Computed values

With r2SCAN+rVV10, we obtain for CsHgSbTe3 (Cmc2_1) a calculated direct band gap of 0.75 eV and a calculated SOC-corrected band gap of 0.36 eV.
With DFT-r2SCAN, we obtain for LaAu7Ga5 (Imm2) a CIE 1976 lightness of 88, a CIELAB red-green coordinate a* of 0.00, a CIE b* of 6 and a CIELAB chroma C* of 6.
Calculations on Fe3PtSb8 (P2/m) with DFT-r2SCAN yield a Fermi-level DOS projected onto Fe 3d orbitals (per eV per Fe atom) of 0.42, a Fermi-level DOS projected onto Pt 5d orbitals (per eV per Pt atom) of 0.069, a Fermi-level DOS projected onto Sb 5s orbitals (per eV per Sb atom) of 0.009 and a Fermi-level DOS projected onto Sb 5p orbitals (per eV per Sb atom) of 0.14.
Calculations on K2ZrSe2S (C2/c) with r2SCAN+rVV10 yield a magnitude of the S quadrupole coupling constant of 3.54 MHz and a highest S NQR frequency of 1.97 MHz.
With DFT-r2SCAN, we obtain for GdPtGe (Pnma) an electron occupation of the 4s subshell per germanium atom of 1.4, an occupied Ge 4s band center relative to the Fermi level of -9.00 eV, an electron occupation of the 4p subshell per germanium atom of 3.0 and an occupied Ge 4p band center relative to the Fermi level of -3.16 eV.
With DFT-r2SCAN, we obtain for Mg2Ir2Sn (Immm) a reflectance (λ = 450 nm) of 43 %, a reflectance (λ = 550 nm) of 46 %, a reflectance (λ = 633 nm) of 52 % and a reflectance (λ = 650 nm) of 53 %.
With DFT-HSE06, we obtain for Tl3Mn2SnBr9 (P-3m1) a calculated direct band gap of 3.42 eV and a calculated SOC-corrected band gap of 2.85 eV.
Calculations on FeNiAl2 (P4/mmm) with DFT-r2SCAN yield a density of states at the Fermi level of 0.51 per eV per atom.
Calculations on Li2Cu5Si4O14 (P-1) with r2SCAN+U yield a principal EFG component Vzz at the Li site of -0.087 ×10²¹ V/m², an asymmetry parameter η of the Li EFG tensor of 0.52, a magnitude of the Li quadrupole coupling constant of 0.084 MHz and a highest Li NQR frequency of 0.044 MHz.
With DFT-r2SCAN, we obtain for Y2In (P-62m) an average partial charge on yttrium by Bader partitioning of 1.24 e and an average partial charge on indium by Bader partitioning of -2.48 e.
With r2SCAN+rVV10, we obtain for La6IrP2Se3 (C2/m) an elastic tensor component C46 of -6.3 GPa.
With DFT-r2SCAN, we obtain for ZrNb4 (C2/m) a bare intraband plasma frequency ħω_p of 6.13 eV, a smallest principal value of unscreened ħω_p of 5.93 eV, an energy of the lowest plasmon mode of 10.28 eV, a Q_LSP (−ε′/ε″) at 633 nm of 0.40, an αs (opaque sample) of 30 % and a fraction of daylight transmitted by a 10-nm-thick film of 26 %.